Calculated properties

HfTi3O8 [C222] (at 8 GPa) was studied in PBEsol, where its largest O–ligand distance in the first coordination shell equals 2.080 angstrom and its volume change equals -4.037 %.
Within PBEsol, GaAlO₃ [Cm, #8] (under biaxial strain of -0.75% in the (100) plane) is found to have a largest O–ligand distance in the first coordination shell of 2.048 angstrom and a (100) out-of-plane strain of 0.913 %.
Within r2SCAN, Y-123 (YBa₂Cu₃O₇) (under biaxial strain of +1% in the (001) plane) is found to have a largest O–ligand distance in the first coordination shell of 1.974 angstrom and a (001) out-of-plane strain of -0.804 %.
Within PBEsol, orthorhombic barium indium oxide (-1.5% uniaxial strain parallel to [100]) is found to have a largest O–ligand distance in the first coordination shell of 2.162 angstrom and an average transverse strain of 0.604 %.
Fe₂GaO₄ [Imma, #74] (under biaxial strain of -1.2% in the (001) plane) was studied in PBE, where its largest O–ligand distance in the first coordination shell equals 2.073 angstrom and its (001) out-of-plane strain equals 1.466 %.
Within PBEsol, SnGe3O8 [Immm] (+0.8% uniaxial strain along [010]) is found to have a largest O–ligand distance in the first coordination shell of 2.032 angstrom and an average transverse strain of -0.102 %.
Within PBE, LaYAl₂O₆ [Imm2, #44] (under biaxial strain of +1.5% in the (001) plane) is found to have a largest O–ligand distance in the first coordination shell of 1.979 angstrom and a (001) out-of-plane strain of -0.804 %.
ZrTiN2O [Cc] (-1% biaxial strain in the (001) plane) was studied in PBE, where its largest O–ligand distance in the first coordination shell equals 2.221 angstrom and its (001) out-of-plane strain equals 1.000 %.
Within PBEsol, Ba₃ZrTi₂O₉ [Pmm2, #25] (at 5 GPa) is found to have a largest O–ligand distance in the first coordination shell of 2.108 angstrom and a volume change of -3.144 %.
Within PBEsol, ordered Si₀.₂₅Ge₀.₇₅O₂ [Immm, #71] (under biaxial strain of -3% in the (001) plane) is found to have a largest O–ligand distance in the first coordination shell of 1.935 angstrom and a (001) out-of-plane strain of 0.991 %.
Within PBEsol, monoclinic zirconium oxide (+1% uniaxial strain parallel to [010]) is found to have a largest O–ligand distance in the first coordination shell of 2.255 angstrom and an average transverse strain of -0.481 %.
Si₂GeO₆ [C2, #5] (under biaxial strain of -0.8% in the (010) plane) was studied in PBE, where its largest O–ligand distance in the first coordination shell equals 1.755 angstrom and its (010) out-of-plane strain equals 0.292 %.